First-principles data

According to r2SCAN meta-GGA, tetragonal Ba₄Ca₂HfO₈ [#139] has a hole mass (harmonic mean over directions) of 0.922 m_e and a highest zone-centre vibration of the computed cell of 577.9 cm⁻¹.
At the r2SCAN meta-GGA level, tetragonal CsMg₄PAs₂ [#123] shows an energy of formation of -0.8 eV per atom.
At the r²SCAN+D3(BJ) level, tetragonal TaAu₆Al [#123] shows an energy of formation of 0.0 eV per atom.
At the HSE06 hybrid DFT level, monoclinic Ti₂S₃Se [#6] (remark: doubtful) shows a calculated band gap of 0.3 eV.
According to vdW-DF, tetragonal Sr₂Au₂CoO₂S₂ [#139] has an energy of formation of -1.4 eV per atom.
At the PET-MAD-S 1.6+D3(BJ) (machine-learned potential) level, hexagonal PCl₃ [#173] shows a volume of 29 Å³ per atom.
According to PET-OMAD-S (machine-learned potential), tetragonal CaIrRuSn₂ [#119] has an energy of formation of -0.3 eV per atom.
According to SevenNet-l3i5 (machine-learned potential), orthorhombic K₄Br₂IClF₄ [#38] has a volume of 26 Å³ per atom.
According to PET-OMat-S (machine-learned potential), monoclinic K₃Rh₃TeSe₅ [#8] has an energy of formation of -0.7 eV per atom.
According to PET-MAD-S 1.6 (machine-learned potential), tetragonal Cu₂ZnI₄ [#121] has a lowest optical phonon at the zone centre (negative if imaginary) of 52.05 cm⁻¹.
At the PET-MAD-S 1.6 (machine-learned potential) level, tetragonal HfRh₂Zn [#123] (remark: without LO-TO splitting) shows a top optical phonon of 215 cm⁻¹.
At the HSE06 hybrid DFT level, In3Al2P2Sb3 [R3m] shows an energy of formation of -0.2 eV per atom.
According to r2SCAN meta-GGA, orthorhombic HgZnSe₂ [#31] has a mean electron mass of 0.04 electron masses.
At the r2SCAN meta-GGA level, tetragonal HfNi₆Sn [#123] shows a resistivity at 300 K of 18 μΩ cm.
According to MS0, monoclinic InGaY₄Sb₆ [#8] has a density of states within about 0.4 eV of the Fermi level of 0.186 states/eV per atom.
According to HSE06 hybrid DFT, Cu2Ga2Se3S [C2] has a volume of 21 Å³ per atom.
According to HSE06 hybrid DFT, cubic Al₃InSe₄ [#221] (+0.8% uniaxial strain along [110]) has an energy relative to the unstrained cell of 0.184 meV/atom and a uniaxial stress, positive in tension of 0.442 GPa.
According to MACE-MPA-0 (machine-learned potential), cubic ZrMnZn₄ [#216] has a bulk modulus of 81 GPa.
At the optB88-vdW level, half-Heusler HfPtGe shows a mean electron mass of 0.20 electron masses.
At the r²SCAN+SOC level, orthorhombic Cs₂ZnCl₃F₂ [#38] shows an energy of formation of -2.0 eV per atom.
At the HSE06 hybrid DFT level, Ga5AlAs6 [C222] shows a calculated smallest direct gap of 1.519 eV and a hole mass (harmonic mean over directions) of 0.154 m_e.
At the HSE06 hybrid DFT level, V2S3Te [P3m1] shows a net moment of 0.4 μB per atom.
At the r2SCAN meta-GGA level, monoclinic InWN₃ [#11] (remark: doubtful: the cell may not be fully relaxed) shows a hole mass (harmonic mean over directions) of 1.511 m_e, a shear modulus (Hill average) of 31.81 GPa, a Young's modulus (Hill average) of 85.15 GPa and a highest zone-centre vibration of the computed cell of 948.5 cm⁻¹.
At the r²SCAN+D3(BJ) level, monoclinic Ba₄Sb₃AsO₁₄ [#12] (remark: doubtful: it includes the strain energy of another functional's geometry) shows an energy of mixing from Ba2Sb2O7 and Ba2As2O7 in the Imma structure of -9.213 meV/atom.